Computed values

[HSE12s] pyrite-type lead(IV) oxide(110) surface, 5.7 Å thick film (remark: doubtful: it includes the strain energy of another functional's geometry): surface formation energy = 1.21 J m-2
[DFT (PBEsol)] As₂BaCdSr(100) surface (space group Cmc2₁, #36), 4.5 Å thick film: VBM depth below vacuum = 2.60 eV
[r²SCAN+D3(BJ)] PtS₁₀Sn₄ (space group C2/m, #12), atomically thin sheet, 2 monolayers: directional harmonic mean hole mass ⟨1/mh*⟩⁻¹ = 0.626 m0
[DFT (PBEsol)] Ag₂O₄P(001) surface (space group Fddd, #70), 14.8 Å thick film: surface formation energy = 0.76 J m-2
[WC] Ta2RuN3 (space group P-62m), (10-10) surface, 8.9 Å film (remark: doubtful: it includes the strain energy of another functional's geometry): surface formation energy = 3.33 J m-2
[MACE-MPA-0 (machine-learned potential)] Al₆CuRu₃(010) surface (space group Amm2, #38), 4.3 Å thick film: surface formation energy = 1.55 J m-2
[r²SCAN+D3(BJ)-ATM] Y6P5As (space group C2/m): mean density of states in a window of roughly ±0.4 eV centred on EF = 0.077 states/eV per atom
[DFT (r2SCAN)] Fe₂O₄Y (space group P2/m, #10), Co_Fe, 1-in-8 replacement: unit-cell edge length a = 5.985 Å, lattice constant b = 3.493 Å, cell parameter along the c axis = 8.538 Å, mean dopant-site bond length (CN = 5) = 2.057 Å, relative change in volume per atom = -0.058 %
[optB88-vdW] SnPt2Se6 (space group P-31m), sheet, 1 layer (remark: doubtful): directional harmonic mean hole mass ⟨1/mh*⟩⁻¹ = 0.717 m0
[MGGAC] InSbTe2 (space group R3m), (11-20) surface, 4.3 Å film: CBM depth below vacuum = 3.78 eV
[hybrid DFT (HSE06)] Ce₂Si₇(110) surface (space group Cmmm, #65), 17.1 Å thick film (remark: doubtful: it includes the strain energy of another functional's geometry): surface formation energy = 1.10 J m-2
[hybrid DFT (HSE06)] Ca₄Ir (space group I4₁/amd, #141), Ru_Ir, 1-in-6 replacement: mean density of states in a window of roughly ±0.4 eV centred on EF = 0.481 states/eV per atom
[DFT (r2SCAN)] CV₃(110) surface (space group Cmcm, #63), 8.4 Å thick film: surface formation energy = 3.48 J m-2
[DFT (LDA)] AgCu₂Sc₃Se₆ (space group P3̄1m, #162): V/N = 19.0 A^3/atom
[DFT (PBEsol)] tetragonal YOCl (space group P4/nmm), neutral Li interstitial, 24-atom cell, from the pure elements: defect formation enthalpy ΔHf = 2.40 eV
[hybrid DFT (HSE06)] MoNb₃Ta(010) surface (space group P1̄, #2), 10.3 Å thick film: calculated energy band gap = 0.00 eV